Simulation summary

compound	space group	case	method	remark	smallest vertical quasi-particle gap at the G₀W₀ level with an r²SCAN reference [eV]	lowest direct bandgap relative to the fundamental bandgap (one-shot GW from r2SCAN) [eV]	measured
Cu2TbAg6K5F32	P2, no. 3	start: r²SCAN	G₀W₀@r²SCAN	4f levels left out	5.65	0.00	-
Sn2Na2Se3	Cc, no. 9	start: r²SCAN	G₀W₀@r²SCAN	-	2.51	0.15	-
BaTiS3 (barium titanium trisulfide)	Cc, no. 9	start: r²SCAN	G₀W₀@r²SCAN	-	1.49	0.00	BaTiS3 (hexagonal, P63cm): band gap 0.3 eV (approximate value)